Calculated properties

[optB88-vdW] SrAgCuGe2 [I-4m2], neutral Ag interstitial, 25-atom cell: density of states N(E) averaged over approximately E_F ± 0.4 eV = 0.308 states/eV per atom
[LDA] Zr3AlN2 [P6_3/mmc, hexagonal], C substituting for N (C_N), substitution level 1/12 (remark: doubtful: it includes the strain energy of another functional's geometry): substitution energy = 2.37 eV
[LDA] Mg2PtAg3O6 [C2/m, monoclinic], (100) face, 7.6 Å slab: density of states N(E) averaged over approximately E_F ± 0.2 eV = 0.493 states/eV per atom
[r²SCAN] NaBiF6 [R-3], Ba substituting for Na, 1 in 4: lattice parameter a = 5.337 Å, c-axis lattice parameter = 16.23 Å, mean dopant–neighbour distance over the 6 closest atoms = 2.602 Å, relative change in volume per atom = 6.721 %
[WC] CaPt2GeSi [P4/nmm, tetragonal], neutral Pt interstitial (Pt_i), 30-atom supercell: density of states N(E) averaged over approximately E_F ± 0.4 eV = 0.401 states/eV per atom
[r2SCAN+D3(BJ)-ATM] ZrTi2N3 [P-3m1, trigonal], O substituting for N (O_N) (site 2 of 4), substitution level 1/24: density of states N(E) averaged over approximately E_F ± 0.4 eV = 0.382 states/eV per atom
[rVV10] Hf13Re2Te10 [I4, tetragonal], distant dopant pair: density of states N(E) averaged over approximately E_F ± 0.4 eV = 0.493 states/eV per atom
[r2SCAN+SOC] LiMoOsAl [F-43m], (110) surface, 10.6 Å film: E_vac − E_F = 4.10 eV